Computed values

crystal, symmetry, system, method, result
VPd2Zn, P4/mmm, "neutral Zn vacancy, 32-atom cell", hybrid DFT (HSE06), N(E) within ~0.4 eV of EF 0.469 states/eV per atom
Y3RhAl3Sn2, P-62m, -, SevenNet-0 (machine-learned potential), Voigt–Reuss–Hill shear modulus 19.05 GPa; Young's modulus (Voigt–Reuss–Hill average) 52.42 GPa; elastic stiffness coefficient c11 81.54 GPa; elastic stiffness coefficient c12 59.37 GPa; elastic stiffness coefficient c13 58.94 GPa; elastic stiffness coefficient c33 128.9 GPa
La₃Ga₂Ge₄(001), C2/m, 8.5 Å slab, DFT (r2SCAN), surface energy γ 0.63 J m⁻²
ZrIrCu(100), Cmcm, 4.2 Å slab, r²SCAN+SOC, workfunction 4.60 eV